Simulation summary

When ZnCdMg4O6 (P-3m1, #164) ([11-20] axis strained uniaxially by -2%) is calculated with LDA, the calculated electronic band gap is 1.97 eV.
When orthorhombic sodium hydroxide is calculated with HSE06@PBE, the calculated electronic band gap is 4.58 eV.
We ran RPBE on a sheet of ordered Sn0.5Ge0.5Se and found that its calculated electronic band gap is 1.27 eV.
When InAlPI (P4mm) is calculated with SCAN, the calculated electronic band gap is 0.00 eV.